Simulation summary

Within AFQMC on the volume (with the RPA's size correction), hexagonal Fr₂Te in P6₃/mmc is found to have an auxiliary-field QMC bulk modulus B of 14 GPa, an AFQMC equilibrium volume of 49.36 A^3/atom and a ΔV/V (AFQMC − DFT) of -0.5 %.
Ca2Al2O5 in Ima2 was studied in AFQMC on the volume (with the RPA's size correction), where its auxiliary-field QMC bulk modulus B equals 152 GPa, its AFQMC equilibrium volume equals 11.34 A^3/atom and its ΔV/V (AFQMC − DFT) equals 0.5 %.
Within AFQMC on the volume (with the RPA's size correction), monoclinic InMgF₅ in C2/c is found to have an auxiliary-field QMC bulk modulus B of 96 GPa, an AFQMC equilibrium volume of 13.01 A^3/atom and a ΔV/V (AFQMC − DFT) of -0.5 %.